Simulation summary

O-site N with added H close to the a-SiO2/a-InGaZnO4 interface, in the amorphous InGaZnO4, 6.5 Å away from interface 1 by HSE06 (remark: one site in one model; includes a wider rearrangement of the stack; an unsure charge correction; the passivant doesn't stay bonded at the defect; not checked against measurements) => E_bind of H (isolated-atom reference, positive = stable against loss of the atom), same charge +5 with and without the atom 3.93 eV, E_bind of H (isolated-atom reference, positive = stable against loss of the atom), same charge +4 with and without the atom 2.46 eV, E_bind of H (isolated-atom reference, positive = stable against loss of the atom), same charge +3 with and without the atom 3.17 eV, hydrogen binding energy (positive when bound, relative to the free atom) for EF at the top of the valence band of amorphous InGaZnO4 5.87 eV, hydrogen binding energy (positive when bound, relative to the free atom) for a midgap Fermi level in amorphous InGaZnO4 4.55 eV
substitutional P on the Si sublattice with added H, near the interface of HfO2/SiO2 on Si0.75Ge0.25(001) with the in-plane lattice constant of Si, d = 2.1 Å into Si0.75Ge0.25, measured from interface 1 (SiO2 on the upper (001) face of Si0.75Ge0.25) by HISS (remark: one site in one model; includes a wider rearrangement of the stack; not checked against measurements) => E_bind of H (isolated-atom reference, positive = stable against loss of the atom), same charge 0 with and without the atom 3.13 eV, binding energy relative to an isolated H atom (positive if bound) with the Fermi level at the valence band maximum of Si0.75Ge0.25 2.47 eV, energy released on binding a free H atom with the Fermi level in the middle of the Si0.75Ge0.25 band gap 3.05 eV, energy cost of removing the bound H as a free atom with EF at the conduction band edge of Si0.75Ge0.25 3.13 eV